{"compound": "cubic GeAs3", "space_group": "Im-3m", "method": "r2SCAN meta-GGA", "remark": "doubtful: it includes the strain energy of another functional's geometry", "mixing energy relative to Ge and As in the Pm-3m structure [meV atom⁻¹]": -50.64}